Simulation summary

| crystal | space group | theory | ε_misfit on 4H-SiC(0001) (best simple lattice match) [%] |
|---|---|---|---|
| La4Al6O15 | C2/c | r²SCAN | 23.2 |